## tetragonal intermetallic Ag2NiAu (P4/mmm)
PBEsol results
average volume per atom: 15.1 Å³ per atom

## tetragonal Be2CuAlTe4 (beryllium copper aluminum telluride) (I-42m)
r2SCAN results
average electron effective mass: 0.41 m0

## hexagonal niobium monosulfide (NbS) (P-6m2), biaxial ε_∥ = -1%, (10-10) plane
HSE06 results
calculated band gap: 0.00 eV

## YMn2B6 (Immm)
BLYP results
calculated band gap: 0.00 eV

## tetragonal ordered MgW0.5Mo0.5 (P4mm)
MACE-MPA-0 (machine-learned potential) results
bulk modulus: 98 GPa

## monoclinic SnZrSe2Te2 (C2/m)
HSE06+D3(BJ) results
calculated band gap: 0.00 eV

## tetragonal intermetallic Cd3Dy (I4/mmm), uniaxial strain ∥ [110]: +1.2%
SevenNet-l3i5 (machine-learned potential) results
remark: doubtful
energy difference ΔE with respect to the unstrained lattice: 0.100 meV/atom
axial stress under uniaxial loading (tensile positive): 0.111 GPa

## tetragonal ordered Hf3Zr0.5Ti0.5N (P4/mmm), ordered, space group P4/mmm, 33% unlike pairs
HSE03 results
calculated band gap: 0.00 eV